DFT results

| crystal | symmetry | method | remark | enthalpy of formation [eV/atom] | experiment |
|---|---|---|---|---|---|
| ZrTiSe4 | P-3m1, #164 | LAK | doubtful: it includes the strain energy of another functional's geometry | -1.3 | - |
| CaHf4O8 | R-3m, #166 | r2SCAN | doubtful: it includes the strain energy of another functional's geometry | -3.4 | - |
| Nb3V3SnGe | Pmm2, #25 | TPSS | doubtful: it includes the strain energy of another functional's geometry | -0.2 | - |
| YGaPb | P-62m, #189 | PBEsol | - | -0.4 | - |
| Zn2InAlO5 | P63/mmc, #194 | SevenNet-l3i5 (machine-learned potential) | - | -1.9 | - |
| Cu2FI | P3m1, #156 | PBEsol | - | -0.4 | - |
| LiTlSnAs2 | P-4m2, #115 | PBE | - | -0.2 | - |
| Cu2BrI | Pmc21 | PBE | - | -0.3 | - |
| LiY3Pd2Hg2 | R-3m, #166 | PBE | - | -0.3 | - |
| Ag2S | P212121 | r2SCAN | - | -0.1 | Ag2S (α): formation enthalpy -31.8 kJ/mol (298 K) |
| BiPd | P63/mmc | PET-MAD-S 1.6 (machine-learned potential) | - | -0.3 | - |
| Hg2CrO4 | I4/mmm, #139 | PBE | - | -0.8 | - |
| YTaAg3Ga3 | P-4m2, #115 | r2SCAN | - | -0.1 | - |
| Ge3Si3N8 | Pm | PBEsol | - | -0.7 | - |
| Sn2SSe2Te | P3m1, #156 | PBE+D3(BJ) | - | -0.3 | - |
| TaMoC2 | C2/m, #12 | PBEsol | - | -0.3 | - |